Calculated properties

Calculations on the reaction O-SiMe2(NMe2)* + NH2 → O-SiMe2(NMeCH2)* + NH3 (hydrogen abstraction by a radical; following O-H* + SiMe2(NMe2)2 → O-SiMe2(NMe2)* + HNMe2; the grafted Si is bonded to one O of the surface) on α-cristobalite SiO<sub>2</sub>(101) terminated by 4.9 non-geminal single silanol groups per nm² (1.63 nm² simulation cell) with rev-vdW-DF2//r2SCAN+rVV10 (remark: not checked against measurements) yield a precursor-state adsorption energy before reaction (negative = bound) of -0.16 eV, a reaction energy with both reactants and products at infinite separation of -0.68 eV, a ΔE<sub>rxn</sub> from the separated reactants to the adsorbed products, prior to desorption of -0.85 eV and an E<sub>des</sub> of the gaseous product of 0.17 eV.
With RPBE//r2SCAN+rVV10, we obtain for the etch step (*Si)2(*SiCl)SiCl + HCl(g) → (*Si)(*SiCl)SiCl2 + *SiH (HCl breaking the Si-Si back bond) on (2×1) Si(100) with Cl on every dimer atom, one each (in-plane supercell area: 1.18 nm2) (remark: not checked against measurements) an adsorption energy of the unreacted molecule (negative = exothermic) of 0.07 eV and a reaction energy relative to the separated reactants of 0.96 eV.
Calculations on the etch step (*Ge)(*GeH)GeF2 + HCl(g) → (*Ge)GeClF2 + *GeH2 (HCl breaking the Ge-Ge chain bond; once the site has reacted with 1 HF) on H-covered Ge(110) with one adatom bound to each topmost Ge (lateral cell size: 1.36 nm²) with rev-vdW-DF2//r2SCAN+rVV10 (remark: not checked against measurements) yield an adsorption energy of the pre-reaction complex (negative if exothermic) of -0.27 eV, a product energy relative to the separated reactants of 0.40 eV and a reaction energy from separated reactants to product at the most favorable site found of 0.11 eV.
Calculations on the etch step (*Si)2(*SiH)GeH + HCl(g) → (*Si)(*SiH)GeHCl + *SiH (HCl breaking the Ge-Si back bond) on (100)-(2×1) Si<sub>0.5</sub>Ge<sub>0.5</sub> with one H on each dimer atom (four-coordinate germanium site, initial bond distances 1.54 Å to hydrogen and 2.40, 2.41 and 2.44 Å to silicon, 1.22 nm² cell) with RPBE//r2SCAN+rVV10 (remark: not checked against measurements; one random arrangement of the alloy) yield an adsorption energy of the unreacted molecule (negative = exothermic) of 0.14 eV and a reaction energy from the separated reactants to the product, at the best site found of 0.42 eV.
Calculations on the reaction N-MoCl4* + NH3 → N-MoCl3(NH2)* + HCl (co-reactant's ligand exchange; following N-H* + MoCl5 → N-MoCl4* + HCl; the grafted Mo is bonded to one N of the surface; one surface proton has also moved) on β-Si<sub>3</sub>N<sub>4</sub>(0001) terminated with 6.0 NH<sub>2</sub> and 6.0 NH groups per nm² (1.50 nm² simulation cell) with r2SCAN+rVV10 (remark: not checked against measurements) yield a precursor-state adsorption energy before reaction (negative = bound) of -0.91 eV.